Task: estimate the r2SCAN+rVV10 result for Ca6GaN5 (space group No. 193).
Answer: ρ 3.07 g/cc, decomposition energy (negative if stable) -14 meV atom⁻¹ and cohesive energy E_c 4.38 eV atom⁻¹

Q: What does r2SCAN give for the Ce5Ge3C (10-10) surface (space group No. 193)?
A: The WF is 4.00 eV.

Task: estimate the the study of adsorption in HSE06+D4 (starting from r2SCAN's structures) result for the (001) surface of Hf3Mo2N3 (space group I4/mmm).
Answer: HSE06-D4 E_ad of O -0.763 eV

Task: estimate the DD-r2SCANH result for DyCuOSe (space group No. 129) (remark: 4f levels left out).
Answer: calculated band gap E_g 2.70 eV